DFT results

ordered Cd0.25Zn0.75S [Amm2], lattice parameters set to MgZn3S4 values / DFT (r2SCAN) / static dielectric constant: 8
Sr2RuZnO6 [I4/m] / DFT (PBEsol) / formation energy: -1.9 eV/atom
In2SSe2 [Imm2] / DFT (r2SCAN) / formation energy: -0.7 eV/atom
HgMg2S2Se [R3m] / HISS+SOC / elastic Debye temperature: 240.9 K
Ta5Fe [P4/mmm] / hybrid DFT (HSE06) / theoretical band gap: 0.0 eV
ZrTi2CuIn2 [I4/mmm] / DFT (r2SCAN) / density of states within about 0.4 eV of the Fermi level: 0.886 states/eV per atom
Ga3VO7 [R3m], +1% (11-20) biaxial strain / DFT (PBEsol) / volume: 12 Å³/atom
RaAl2H6 [R3m] / DFT (r2SCAN) / theoretical band gap: 2.4 eV
GaGe2Sb [I-42d] / MACE-MPA-0 (machine-learned potential) (remark: without LO-TO splitting) / highest zone-center phonon frequency: 240 cm-1
Ta2ZrMoP4 [Pmm2], on the lattice of Ta2NbMoP4 / DFT (r2SCAN) / theoretical band gap: 0.0 eV
Pb2HgSn2S5 [R-3m] / DFT (r2SCAN) / formation energy: -0.5 eV/atom
ordered Cd0.5Mg0.5S0.5Se0.5 [Pmn2_1] / PET-OMat-S (machine-learned potential) / formation energy: -1.0 eV/atom
ordered Mg0.25Cd0.25Zn0.5Te [P3m1] / DFT (PBEsol) / lowest optical phonon at the zone centre (negative if imaginary): 26.19 cm⁻¹
AgCu2Sn [I-4m2] / DFT (r2SCAN) / resistivity from phonons at 300 K (in the basal plane): 7.720 μΩ cm / resistivity from phonons at 300 K (along c): 8.379 μΩ cm / electron-phonon coupling constant λ: 0.344 / electrons' mean free path at 300 K: 14.04 nm
BaCuSn [P6_3/mmc] / hybrid DFT (HSE06) / theoretical band gap: 0.0 eV
Li2Mg [Cmcm] / hybrid DFT (HSE06) / volume: 21 Å³/atom
orthorhombic NiSi [Pnma], -1% (100) biaxial strain / hybrid DFT (HSE06) / density of states within about 0.2 eV of the Fermi level: 0.203 states/eV per atom / energy relative to the unstrained cell: 2.478 meV/atom / mean in-plane stress, positive in tension: -3.313 GPa
Sc2CuRh3Si4 [C222] / DFT (LDA) / density of states within about 0.4 eV of the Fermi level: 0.454 states/eV per atom
KAgO2 [C2/c] / r2SCAN+D3(BJ) / formation energy: -0.8 eV/atom
TiAlCo4 [F-43m] / DFT (r2SCAN) (remark: doubtful) / spin polarisation near the Fermi level: -41.37 %
ordered Sn0.1Si0.3Ge0.6 [Cm], +2.25% shear deformation between [010] and [100] / GFN1-xTB (tight binding) (remark: without LO-TO splitting) / highest zone-center phonon frequency: 348 cm-1
VPdPt2 [P4/mmm] / DFT (r2SCAN) / density: 15.46 g/cm³ / mean distance to the nearest neighbour: 2.748 Å / mean distance from Pt to its 12 nearest neighbours: 2.750 Å / mean distance from Pd to its 12 nearest neighbours: 2.750 Å
In5Al3Sb8 [Cm] / DFT (PBEsol) / lowest optical phonon at the zone centre (negative if imaginary): 28.93 cm⁻¹
WVRu6 [P-6m2] / PET-MAD-S 1.6 (machine-learned potential) / lowest optical phonon at the zone centre (negative if imaginary): 85.97 cm⁻¹